Calculated properties

[RPBE//rev-vdW-DF2] cyclo[CCCCHCHCH]* → CCHCHCHCC* on Ir(111) (remark: not checked against measurements): ΔE of reaction with adsorbates at infinite separation = -0.78 eV
[rev-vdW-DF2//r²SCAN+rVV10] amorphous HfO₂ film surface with an areal OH density of 6.7/nm², reaction [C2H5S]* + HfCl4 → Cl* + [C2H5S]HfCl3 at a full inhibitor layer of ethanethiol (bound by EtSH + OH* → C2H5S* + H2O; 3.3 per nm²), less one molecule per cell,, simulation cell cross-section 1.19 nm² (remark: not checked against measurements; in the adsorbed product the ligand only bridges to the surface; one patch of a glass that a learned potential made): ΔE, separated reactants → adsorbed products = -1.27 eV
[RPBE//rev-vdW-DF2] Al(C₂H₅)Cl₂_ads → Al(C₂H₅)Cl_ads + Cl_ads on aluminum-terminated Al₃Ti(110) (remark: this method puts whole depositions too far uphill): ΔE of reaction with adsorbates at infinite separation = 0.11 eV
[r²SCAN+rVV10] amorphous Si₃N₄ with F and NH surface densities of 4.3 and 4.3 nm⁻², respectively, etch step (*N)2SiF2 + CH3F(g) → (*N)SiF3 + *N(CH3) (CH3F breaking the Si-N back bond; once the site has reacted with 1 HF), at the silicon atom that originally has 1.58 and 1.58 Å Si-F bonds and 1.72 and 1.74 Å Si-N bonds, losing the 1.72 Å bond, 1.16 nm² per cell (remark: not checked against measurements; its edge-sharing tetrahedra may be unusually reactive; one patch of a glass that a learned potential made; one site of one small amorphous model; the surface is metastable, as it has a lower form): reaction energy ΔEr (product relative to isolated reactants) = -1.08 eV
[rev-vdW-DF2] decomposition of adsorbed SiClF to adsorbed SiCl and adsorbed F on the silicon-terminated (10-11) face of hexagonal MoSi₂ (remark: not checked against measurements): ΔE of reaction with adsorbates at infinite separation = -0.05 eV
[optB88-vdW//rev-vdW-DF2] reaction NiCl2* + SiI3* → NiCl* + SiClI3* on Ni-terminated δ-Ni2Si(100) (axes b < a < c) (remark: this method puts whole depositions too far uphill): ΔE of reaction with adsorbates at infinite separation = 1.19 eV
[r²SCAN+rVV10//rev-vdW-DF2] the reaction Ti(CH3)Cl* → TiCl* + CH3* on Al-terminated γ-TiAl(110) (remark: this method puts whole depositions too far uphill; the energy of spin polarization is rev-vdW-DF2's; the slab's lower magnetic state isn't used): ΔE of reaction with adsorbates at infinite separation = 0.90 eV
[r²SCAN+rVV10//rev-vdW-DF2] OH* → H* + O* on CH₃C-precovered Rh(111) (6.0 CH₃C/nm²), cell cross-section 1.01 nm^2 (remark: not checked against measurements; the slab's lower magnetic state isn't used): ΔE of reaction with adsorbates at infinite separation = -0.25 eV
[r²SCAN+rVV10//rev-vdW-DF2] the reaction NH2* + O* → NH* + OH* on Mo(321) (remark: not checked against measurements): ΔE of reaction with adsorbates at infinite separation = 0.37 eV
[r²SCAN+rVV10//rev-vdW-DF2] the reaction CH3CH(CH3)NC(CH3)(O)NCH(CH3)CH3* → iPr-amd* + O* on Co(0001), iPr-amd: N,N'-diisopropylacetamidinate (remark: not checked against measurements): ΔE of reaction with adsorbates at infinite separation = -0.97 eV
[PBE0-D3(BJ) on r²SCAN+rVV10 geometries] amorphous TiO2, reaction Ti-O + H2O → Ti-OH + H-O of one molecule with one Ti-O bond, at one 1.92 Å bond picked for a low transition state, with the attacked Ti bonded to 5 O, and the leaving O to 3 Ti at angles of 105° and 114° to the bond (remark: the same calculation in r2SCAN+rVV10 missed its lab check on reaction energies; a learned potential made the glass; other bonds change too; the search is unsure in glasses with a metal; the attacked bond doesn't fully break): net reaction energy E_rxn (reference: molecule in vacuum and empty glass matrix, negative values favorable) = -0.53 eV
[rev-vdW-DF2//r²SCAN+rVV10] native copper oxide modeled as Cu₂O(100) with 5.6 bridging OH nm⁻², reaction O-H* + HfCl4 → O-HfCl3* + HCl at a full inhibitor layer of acetic acid (bound by AcOH + OH* → C2H3O2* + H2O; 5.6 per nm²), less one molecule per cell,, simulation cell cross-section 1.43 nm² (remark: not checked against measurements): reaction energy between isolated reactants and isolated products = -0.77 eV